First-principles data

* LiO (lithium peroxide) (P6̄2m, #189): HSE06+BSE binding energy of the lowest direct exciton 3.353 eV
* RbAgSnCl6 (P312): HSE06+BSE binding energy of the lowest direct exciton 1.500 eV
* K₂TiF₄Cl₂ (C2/m, #12): HSE06+BSE binding energy of the lowest direct exciton 2.583 eV, energy of the lowest bright exciton 2.829 eV
* Mg₃Nb₂O₈ (C2/m, #12), uniaxial [001] strain of -1.5%: HSE06+BSE binding energy of the lowest direct exciton 1.706 eV, energy of the lowest bright exciton 4.810 eV, refractive index at 589 nm with excitons 1.961